Al1 Ga1 S4 Sr1 (#23) was studied in PBEsol, where its m$_h$* (harmonic average over directions) equals 0.851 m_0, its shear modulus (VRH average) equals 24.64 GPa, its Young's modulus (Voigt–Reuss–Hill average) equals 61.18 GPa, its frequency of the highest optical mode at Γ in the computed cell equals 466.2 cm^-1, its ΔH$_{mix}$ relative to SrAl$_2$S$_4$ (I422) and SrGa$_2$S$_4$ (I422) equals 0.729 meV atom⁻¹ and its isotropic Poisson ratio (VRH) equals 0.241.

Within SCAN+rVV10, GeSiO4 (Pmmm) is found to have a m$_h$* (harmonic average over directions) of 1.294 m_0.

I6 Li2 Re1 (#162) was studied in PBEsol (remark: not the ground state; doubtful), where its m$_h$* (harmonic average over directions) equals 1.138 m_0.

Cu2 Hf1 S1 Se2 (#12) was studied in HISS (remark: doubtful), where its m$_h$* (harmonic average over directions) equals 0.700 m_0.

Within LDA, YInI6 (C2) is found to have a m$_h$* (harmonic average over directions) of 1.130 m_0.

Within PBEsol, Mg4 Se3 Sn1 Te2 (#8) (remark: doubtful) is found to have a m$_h$* (harmonic average over directions) of 0.920 m_0.

Al1 Ga1 Mg2 S5 (#12) was studied in r2SCAN+D3(BJ), where its m$_h$* (harmonic average over directions) equals 0.859 m_0 and its ΔH$_{mix}$ relative to Mg$_2$Ga$_2$S$_5$ (P-3m1) and Mg$_2$Al$_2$S$_5$ (P-3m1) equals 0.325 meV atom⁻¹.

NaLiZnSe2 (C2/m) was studied in r2SCAN (remark: doubtful), where its m$_h$* (harmonic average over directions) equals 0.631 m_0.